Simulation summary

## niobium diarsenide [C2/m, monoclinic], biaxially strained by +2.4% in the (001) plane, cell otherwise fixed
PBE0 results
remark: doubtful
computed smallest direct gap: 0.638 eV

## ScHI2 [R3m, rhombohedral], +1.5% shear deformation between [1-100] and [0001]
mBJ results
computed smallest direct gap: 2.783 eV

## Pb5ZnS3Te3 [P3m1, trigonal]
evGW0@r²SCAN results
computed smallest direct gap: 1.259 eV
median energy of optical excitations: 3.002 eV

## Pb2HgS2I2 [C2/m, monoclinic]
rev-vdW-DF2 results
computed smallest direct gap: 2.019 eV

## Li2HgSiSe3Te [Cm, monoclinic]
HSE06 hybrid DFT results
computed smallest direct gap: 1.968 eV

## silicon(IV) chloride [I-43m, cubic], at a pressure of 2 GPa
HSE06+D3 results
computed smallest direct gap: 7.421 eV
hole effective mass mh* harmonically averaged over directions: 1.536 m0

## LiSc2BiO6 [R3, rhombohedral]
BEEF-vdW results
computed smallest direct gap: 2.025 eV

## MgZn2Cl6 [C2/m, monoclinic]
vdW-DF2 results
computed smallest direct gap: 4.709 eV

## Zr2HfS4Se2 [Cm, monoclinic], fixed Zr2TiS4Se2 cell
MVS results
computed smallest direct gap: 1.282 eV

## Zn3SiSe2F6 [P-3m1, trigonal], fixed Zn3SiS2F6 cell
CAM-B3LYP results
computed smallest direct gap: 7.098 eV

## NaHSe [P21/m]
r2SCAN meta-GGA results
computed smallest direct gap: 3.209 eV

## HfTi7O16 [P1, triclinic]
HSE06 hybrid DFT results
computed smallest direct gap: 3.936 eV

## molybdenum(IV) selenide [P-6m2, hexagonal], at a pressure of 4 GPa
DD-PBE0 results
computed smallest direct gap: 1.922 eV
experimental value: MoSe2 (P63/mmc) at ambient pressure: smallest direct gap = 1.57 eV (300 K, A exciton transition energy, exciton binding not added)

## TlScF6 [R-3, rhombohedral]
HSE06 hybrid DFT results
remark: doubtful: it relaxed to a cell whose proportions differ from the given one's by over 8%
computed smallest direct gap: 6.453 eV
hole effective mass mh* harmonically averaged over directions: 1.432 m0

## C18H14O2Se2 [P-1, triclinic], +0.75% isotropic strain within the (010) plane
DD-r²SCANH results
remark: doubtful: the k-mesh, or the interpolation on it, may be too coarse
computed smallest direct gap: 1.634 eV

## tungstia [P6_322, hexagonal]
r²SCAN50 results
computed smallest direct gap: 5.457 eV
median energy of optical excitations: 8.663 eV
experimental value: WO3 (P21/c): smallest direct gap = 3.5 eV (direct optical gap, photoelectrochemical)